First-principles data

## Cu2GaAlTe4 (space group I-4), (001) plane strained biaxially by +0.5%
PBEsol results
lattice parameter along the a axis: 6.025 Å
c: 11.89 Å
mass per unit volume: 5.650 g/cc
average nearest-neighbour interatomic distance: 2.574 Å
distance from tellurium to the closest atom in its first coordination shell: 2.550 Å
maximum distance from Te to its first-shell neighbors: 2.647 Å

## MgZn2Te3 (space group P3m1)
PBEsol results
formation energy: -0.52 eV atom⁻¹

## MgZnSn2O6 (space group R3)
PBE results
formation energy: -1.79 eV atom⁻¹

## Ag4CrO4 (space group Cmcm)
r2SCAN results
computed E_CBM − E_VBM over the mesh k-points only (may exceed the true Eg, taken as 0 if below 0.1 eV): 0.00 eV